Calculated properties

[r²SCAN] Co1 Ga1 Rh1 V1 [F-43m, No. 216]: NN Co–Ga separation = 2.56 Å, NN V–Co separation = 2.56 Å, NN V–Rh separation = 2.56 Å
[r²SCAN] Ga4 Pt1 Ru2 [I4/mmm, No. 139]: NN Pt–Ga separation = 2.59 Å, NN Ru–Ga separation = 2.59 Å
[r²SCAN+rVV10] Bi2 Eu2 K1 Rb1 [P4mm, No. 99]: NN Eu–Bi separation = 3.31 Å, NN K–Bi separation = 3.60 Å, NN Rb–Bi separation = 3.64 Å
[r²SCAN] Fe3 Ni4 Pt4 [Immm, No. 71]: dNN(Ni–Ni) = 2.52 Å, NN Fe–Ni separation = 2.53 Å, NN Ni–Pt separation = 2.56 Å, NN Fe–Pt separation = 2.60 Å
[r²SCAN] Hf1 Ni4 Ti1 [F-43m, No. 216]: dNN(Ni–Ni) = 2.38 Å, NN Hf–Ni separation = 2.80 Å, NN Ti–Ni separation = 2.80 Å
[r²SCAN] Ni2 Rh2 Si4 Y3 [Immm, No. 71]: NN Ni–Si separation = 2.26 Å, NN Rh–Si separation = 2.38 Å, NN Y–Si separation = 2.95 Å, NN Y–Ni separation = 3.03 Å
[r²SCAN] K3Pu2VS6 [C2/m]: NN V–S separation = 2.60 Å, NN Pu–S separation = 2.76 Å, NN K–S separation = 3.14 Å
[r²SCAN] Nb15MoO40F [C2]: NN Mo–O separation = 1.76 Å, NN Nb–O separation = 1.80 Å, NN Nb–F separation = 1.93 Å
[r²SCAN] Fe5 Ir2 Ni5 [C2/m, No. 12]: dNN(Fe–Fe) = 2.47 Å, NN Fe–Ni separation = 2.47 Å, dNN(Ni–Ni) = 2.50 Å, NN Fe–Ir separation = 2.54 Å
[r²SCAN] O33 Ru10 Sr11 [P-1, No. 2]: NN Ru–O separation = 1.84 Å, NN Sr–O separation = 2.51 Å
[r²SCAN] In1 La2 Pd3 Si4 [P-4m2, No. 115]: NN Pd–Si separation = 2.44 Å, NN In–Si separation = 2.66 Å, NN La–Si separation = 3.25 Å
[r²SCAN] Pd8InBi2 [Immm]: NN Pd–Bi separation = 2.79 Å, NN Pd–In separation = 2.80 Å, dNN(Pd–Pd) = 2.81 Å
[r²SCAN] Ag2 Mg3 Pt1 [P4/mmm, No. 123]: NN Mg–Pt separation = 2.73 Å, NN Mg–Ag separation = 2.86 Å
[r²SCAN] Ni5 Y12 Zn1 [Immm, No. 71]: dNN(Ni–Ni) = 2.35 Å, NN Y–Ni separation = 2.70 Å, NN Y–Zn separation = 3.27 Å
[r²SCAN+U+rVV10] Fe1 O8 S2 [C2/m, No. 12]: NN S–O separation = 1.46 Å, NN Fe–O separation = 1.97 Å
[r²SCAN] Ag2MgF8 [P21/c]: NN Ag–F separation = 1.90 Å, NN Mg–F separation = 1.97 Å
[r²SCAN] Au1 La4 Zn3 [P4/mmm, No. 123]: NN La–Zn separation = 3.23 Å, NN La–Au separation = 3.26 Å
[r²SCAN+rVV10] C13H11ClF3NO2 [P-1, No. 2]: NN C–H separation = 1.08 Å, NN C–O separation = 1.22 Å, dNN(C–C) = 1.34 Å, NN C–F separation = 1.34 Å, NN C–N separation = 1.41 Å, NN C–Cl separation = 1.72 Å
[r²SCAN] Ge1 Hf1 Mo1 [Pnma, No. 62]: NN Mo–Ge separation = 2.56 Å, NN Hf–Ge separation = 2.75 Å
[r²SCAN] CaMgPt2Al [I-4m2]: NN Mg–Pt separation = 2.58 Å, NN Pt–Al separation = 2.58 Å, NN Ca–Pt separation = 3.19 Å
[r²SCAN] Ag3RuO4 [P-1]: NN Ru–O separation = 1.84 Å, NN Ag–O separation = 2.08 Å
[r²SCAN+U] Ac2 O7 U2 [Fd-3m, No. 227]: NN U–O separation = 2.27 Å, NN Ac–O separation = 2.47 Å
[r²SCAN] diantimony trioxide (Sb2O3) [P21/c, No. 14]: NN Sb–O separation = 1.95 Å
[r²SCAN] Cu1 La3 Pt1 [P-1, No. 2]: dNN(Cu–Cu) = 2.53 Å, NN La–Pt separation = 2.89 Å